First-principles data

tetragonal AgCoAl (#107), (100) surface, 7.2 Å film / DFT-PBE (remark: doubtful: it includes the strain energy of another functional's geometry) / surface energy per unit area 1.87 J/m2
tetragonal KZnBi (#129), (100) surface, 4.7 Å film / DFT-PBEsol / surface energy per unit area 0.31 J/m2